Computed values

Crystal & Symmetry & System & Theory & Remark & Result \\
\hline
AgF2 & P21/c & -0.5% biaxial strain in the (001) plane & AM05 & - & density of states N(E) averaged over approximately E$_F$ ± 0.2 eV 0.446 states/eV per atom \\
tetragonal AlNi$_5$As & P4/mmm, tetragonal & - & optB86b-vdW & - & density of states N(E) averaged over approximately E$_F$ ± 0.2 eV 0.215 states/eV per atom \\
La3AlS & Pm-3m & - & LDA & - & density of states N(E) averaged over approximately E$_F$ ± 0.2 eV 0.677 states/eV per atom \\
cubic AlCa$_3$N & Pm-3m, cubic & on the lattice of Ca3GaN & AM05 & - & density of states N(E) averaged over approximately E$_F$ ± 0.2 eV 0.724 states/eV per atom \\
hexagonal InMn & P6/mmm, hexagonal & - & r2SCAN & - & density of states N(E) averaged over approximately E$_F$ ± 0.2 eV 0.485 states/eV per atom; electron spin polarization in an energy window around E$_F$ -43.41 %; maximum site-projected spin moment 3.892 Bohr magnetons \\
hexagonal ZnAgHf & P-6m2, hexagonal & - & HSE03 & - & density of states N(E) averaged over approximately E$_F$ ± 0.2 eV 0.472 states/eV per atom; avg. Fermi velocity v$_F$ 5.324 10⁵ m/s \\
cubic AgTi$_3$ & Pm-3n, cubic & -3% biaxial strain in the (001) plane & HSE06 & - & density of states N(E) averaged over approximately E$_F$ ± 0.2 eV 0.663 states/eV per atom; strain energy 23.70 meV/atom; average of the two in-plane principal stresses (tension taken as positive) -8.551 GPa \\
HfPtPd2 & P4/mmm & - & PBEsol & - & density of states N(E) averaged over approximately E$_F$ ± 0.2 eV 0.179 states/eV per atom; avg. Fermi velocity v$_F$ 3.475 10⁵ m/s; G$_{VRH}$ 103.7 GPa; Hill Young's modulus E$_H$ 269.1 GPa; C$_{11}$ 328.9 GPa; C$_{12}$ 180.4 GPa \\
orthorhombic Pt$_2$MoW & Pmm2, orthorhombic & - & r2SCAN & - & density of states N(E) averaged over approximately E$_F$ ± 0.2 eV 0.632 states/eV per atom; avg. Fermi velocity v$_F$ 4.053 10⁵ m/s; Drude plasma energy ħω_p averaged over directions 5.147 eV; orientationally averaged ρλ figure of merit 10.33 10⁻¹⁶ Ω m² \\
hexagonal ZnPdSr & P-6m2, hexagonal & - & HSEsol & - & density of states N(E) averaged over approximately E$_F$ ± 0.2 eV 0.380 states/eV per atom; avg. Fermi velocity v$_F$ 7.412 10⁵ m/s \\
tetragonal FeCuSrB$_2$ & I-4m2, tetragonal & - & r2SCAN & - & density of states N(E) averaged over approximately E$_F$ ± 0.2 eV 0.338 states/eV per atom; electron spin polarization in an energy window around E$_F$ 45.62 %; maximum site-projected spin moment 1.132 Bohr magnetons \\
D1a Ni$_4$Mo & - & +1.5% biaxial strain in the (001) plane & AM05 & - & density of states N(E) averaged over approximately E$_F$ ± 0.2 eV 1.014 states/eV per atom \\
orthorhombic AgIrW$_2$ & Pmmm, orthorhombic & - & vdW-DF3-opt2 & - & density of states N(E) averaged over approximately E$_F$ ± 0.2 eV 0.555 states/eV per atom; avg. Fermi velocity v$_F$ 4.599 10⁵ m/s \\
tetragonal AgPd$_5$Se & P4/mmm, tetragonal & - & HSE06 & doubtful & density of states N(E) averaged over approximately E$_F$ ± 0.2 eV 0.328 states/eV per atom \\
hexagonal SnPd$_2$La$_2$As & P-6m2, hexagonal & at 2 GPa & OFR2 & - & density of states N(E) averaged over approximately E$_F$ ± 0.2 eV 0.485 states/eV per atom \\
tetragonal GaCo$_2$Ti$_3$ & P4/mmm, tetragonal & - & HSE06 & - & density of states N(E) averaged over approximately E$_F$ ± 0.2 eV 0.503 states/eV per atom \\
tetragonal HgCa$_2$NSb & P4/mmm, tetragonal & - & PBEsol & - & density of states N(E) averaged over approximately E$_F$ ± 0.2 eV 0.275 states/eV per atom; G$_{VRH}$ 36.67 GPa; Hill Young's modulus E$_H$ 92.99 GPa; C$_{11}$ 123.0 GPa; C$_{12}$ 25.04 GPa; C$_{13}$ 48.49 GPa \\
tetragonal Al$_2$AgPd & P4/mmm, tetragonal & - & SCAN & - & density of states N(E) averaged over approximately E$_F$ ± 0.2 eV 0.205 states/eV per atom; avg. Fermi velocity v$_F$ 12.05 10⁵ m/s \\
BiGeSb$_{3}$SiZn$_{2}$ & #1 & - & optB88-vdW & - & density of states N(E) averaged over approximately E$_F$ ± 0.2 eV 0.026 states/eV per atom \\
cubic AlCoRuHf & F-43m, cubic & - & HLE17 & - & density of states N(E) averaged over approximately E$_F$ ± 0.2 eV 0.143 states/eV per atom \\
tetragonal Pd$_5$Ti$_3$ & P4/mmm, tetragonal & +3% biaxial strain in the (001) plane & PBEsol & - & density of states N(E) averaged over approximately E$_F$ ± 0.2 eV 0.632 states/eV per atom; strain energy 22.91 meV/atom; average of the two in-plane principal stresses (tension taken as positive) 8.009 GPa \\
orthorhombic VZr$_3$C$_4$ & Cmmm, orthorhombic & on the lattice of Zr3TaC4 & BLYP & - & density of states N(E) averaged over approximately E$_F$ ± 0.2 eV 0.418 states/eV per atom \\
Hf4RuCo & I422 & - & PBEsol & - & density of states N(E) averaged over approximately E$_F$ ± 0.2 eV 0.918 states/eV per atom; G$_{VRH}$ 37.56 GPa; Hill Young's modulus E$_H$ 103.9 GPa; C$_{11}$ 202.5 GPa; C$_{12}$ 174.3 GPa; C$_{13}$ 86.88 GPa \\
tetragonal Co$_2$CsP$_2$ & I4/mmm, tetragonal & -1.6% uniaxial strain along [001] & r2SCAN & - & density of states N(E) averaged over approximately E$_F$ ± 0.2 eV 0.472 states/eV per atom; strain energy 1.317 meV/atom; tension-positive uniaxial stress -1.287 GPa \\
cubic Cr$_4$MoSc & F-43m, cubic & - & OFR2 & - & density of states N(E) averaged over approximately E$_F$ ± 0.2 eV 0.632 states/eV per atom \\
orthorhombic Cu$_3$Mo & Pmmn, orthorhombic & on the lattice of MoNi3 & optPBE-vdW & - & density of states N(E) averaged over approximately E$_F$ ± 0.2 eV 0.885 states/eV per atom \\
tetragonal PtAu$_5$ & P4/mmm, tetragonal & - & TPSS & - & density of states N(E) averaged over approximately E$_F$ ± 0.2 eV 0.351 states/eV per atom \\
TaRhP & P-62m & - & LDA & - & density of states N(E) averaged over approximately E$_F$ ± 0.2 eV 0.535 states/eV per atom \\
Ti3Ru5 & P-6m2 & - & MS2 & - & density of states N(E) averaged over approximately E$_F$ ± 0.2 eV 1.264 states/eV per atom \\
NbMoPd & P4/nmm & +2% biaxial strain in the (001) plane & PBEsol+SOC & - & density of states N(E) averaged over approximately E$_F$ ± 0.2 eV 0.736 states/eV per atom \\
Hf2ZrVN4 & Pmm2 & - & BLYP & - & density of states N(E) averaged over approximately E$_F$ ± 0.2 eV 0.467 states/eV per atom \\
hexagonal VSe & P6$_3$/mmc, hexagonal & +2% uniaxial strain along [0001], other dimensions held & WC & not the ground state & density of states N(E) averaged over approximately E$_F$ ± 0.2 eV 1.009 states/eV per atom; avg. Fermi velocity v$_F$ 2.229 10⁵ m/s; electron spin polarization in an energy window around E$_F$ 60.50 %; maximum site-projected spin moment 2.337 Bohr magnetons \\